Simulation summary

rev-vdW-DF2 gives an adlayer of AlF on Rh(111) (1.01 nm² cell) (remark: lies above a mixture of thinner and denser layers in rev-vdW-DF2) a work function for an areal density of 4.0 adsorbates per nm² of 4.83 eV, an average QTAIM (Bader) charge per adsorbate at 4.0 nm⁻² of 1.19 e, a work function for an areal density of 6.0 adsorbates per nm² of 5.59 eV, an average QTAIM (Bader) charge per adsorbate at 6.0 nm⁻² of 1.19 e, a work function for an areal density of 9.9 adsorbates per nm² of 4.93 eV and an average QTAIM (Bader) charge per adsorbate at 9.9 nm⁻² of 1.18 e. DD-r2SCAN predicts that Cr on Ti's site in anatase TiO2 (I41/amd) (in its lowest form at each charge) (remark: not checked against measurements) has a (0/-) charge transition level above the VBM of 1.90 eV, a pressure coefficient of the (0/-1) transition level relative to the valence band maximum of 11 meV/GPa and a pressure dependence of the (0/-1) level depth below E$_{C}$, d(E$_{C}$ − E$_{T}$)/dP of -13 meV/GPa. r2SCAN+rVV10 predicts that the reaction MoO2Cl2 → MoO2Cl* + Cl* at a full inhibitor layer of acetic acid (bound by AcOH → C2H3O2* + ½ H2; 7.6 per nm²) on bare Ru(0001) surface (1.57 nm² cell) (remark: the inhibitors move aside, over an unknown barrier) has an atoms-in-molecules (AIM) charge of the reacting Ru atom at the transition state of 0.11 e, an atoms-in-molecules (AIM) charge of the reacting Mo atom at the transition state of 2.49 e and an atoms-in-molecules (AIM) charge of the reacting Cl atom at the transition state of -0.53 e. ωB97X-D3(BJ) predicts that gaseous CH3CF3⁺ (doublet, cation of: 1,1,1-trifluoroethane) has a zero-point energy E$_{ZP}$ of 1.345 eV, a lowest harmonic vibrational frequency of 170 cm^-1 and a largest harmonic wavenumber of 3251 cm^-1. PBEsol on r2SCAN+rVV10 geometries gives a 180° ferroelectric domain wall lying in the (11$\bar{2}$0) plane of wurtzite Ga$_{0.625}$Sc$_{0.375}$N (the armchair inversion boundary, one random arrangement of 240 sites) (remark: not checked against measurements) a domain wall energy density of 220 mJ/m² and a mean domain-wall motion barrier (rigid planar wall, one step) of 144 mJ/m². B3LYP-D4/C-PCM with no outer waters predicts that aqueous [Sb(C2H6O7P2)(OH)(H2O)] (seesaw, singlet, ligand bound by 2 phosphoryl O, protonated at alcohol O and phosphoryl O ×2; ligand, in any protonation state: 1-hydroxyethane-1,1-diphosphonate) has an O–H bond length of the H with the most positive partial charge of 0.974 Å, a vibrational ZPE of 383.1 kJ/mol and a coordination number of Sb of 4. r2SCAN meta-GGA gives a two-H O-vacancy complex in a-InGaZnO$_{4}$ cooled at 270×10¹² K s⁻¹ (mean over sites) (remark: a learned potential made the glass; not checked against measurements) a reaction energy per H atom for vacancy filling by H$_{2}$ gas (negative if favourable), vacancy charge 0 empty and 0 filled, E$_{F}$ at the conduction band minimum of 0.12 eV and a reaction energy per H atom for vacancy filling by H$_{2}$ gas (negative if favourable), vacancy charge +2 empty and 0 filled, E$_{F}$ at the conduction band minimum of 0.30 eV. rev-vdW-DF2 gives the reaction Mo(acac)* + O* → Mo(CH3C(O)CHC(CH2)O)* + OH* on Mo(111) (acac: acetylacetonate) (remark: this method puts whole depositions too far uphill) a reaction energy for separately adsorbed reactants and products of 0.04 eV.